{"formula": "LuLaCa2", "sg": "P4mm", "xc": "GGA-PBEsol", "softest optical mode frequency at q = 0 (negative if unstable) [cm⁻¹]": 75.94}
{"formula": "CuZrHf2", "sg": "P4/mmm", "xc": "GGA-PBEsol", "remark": "without LO-TO splitting", "highest optical phonon frequency at Γ [cm⁻¹]": 183}
{"formula": "Sn2ZnMnO6", "sg": "R3", "xc": "r2SCAN+rVV10", "largest on-site spin moment [Bohr magnetons]": 4.324}
{"formula": "Ir9CdMg2", "sg": "Imm2", "xc": "HSE", "calculated band gap [eV]": 0.00}
{"formula": "PtRh2Ru", "sg": "I-4m2", "case": "under uniaxial strain of +1% in the [001] direction", "xc": "rev-vdW-DF2", "calculated band gap [eV]": 0.00}
{"formula": "Rb4SeTe", "sg": "R-3m", "xc": "PET-OMat-S+D3(BJ) (machine-learned potential)", "bulk elastic modulus [GPa]": 14}
{"formula": "Sc2AsSe", "sg": "C2/m", "xc": "r²SCAN", "calculated band gap [eV]": 0.00}
{"formula": "Sc2GeSe", "sg": "P63/mmc", "xc": "AM05", "calculated band gap [eV]": 0.00}
{"formula": "AgPd2Sc", "sg": "P4/mmm", "xc": "HSE", "bulk elastic modulus [GPa]": 135}
{"formula": "In3AlAs3P", "sg": "R3m", "xc": "GGA-PBEsol", "remark": "doubtful", "lattice thermal conductivity κL along c at 300 K [W m-1 K-1]": 10.44}
{"formula": "AlMoTaTi3", "sg": "I4/mmm", "xc": "PBEsol+DMFT", "long-time d-shell moment in the paramagnet (maximum over sites) [Bohr magnetons]": 0.152, "maximum short-time (τ = 0) d-shell moment [Bohr magnetons]": 1.776, "quasiparticle mass enhancement factor m*/mb": 1.120}
{"formula": "LiNCO", "sg": "Cmcm", "xc": "r2SCAN+D3(BJ)", "average volume per atom [A^3/atom]": 10.6}